Computed values

intermetallic PtCuZnAl (space group F-43m, #216)
functional: r²SCAN
Pt-5d N(EF) per eV per Pt atom: 0.21
Cu-3d N(EF) per eV per Cu atom: 0.081
Zn-3d N(EF) per eV per Zn atom: 0.010
Al-3p N(EF) per eV per Al atom: 0.37